compound; functional; remark; work of separation per unit area [J/m2]
Pm-3m Ni3Ge(100) on P-3m1 PtS2(0001); r2SCAN+rVV10; this method failed a lab check: work of separation; 2.34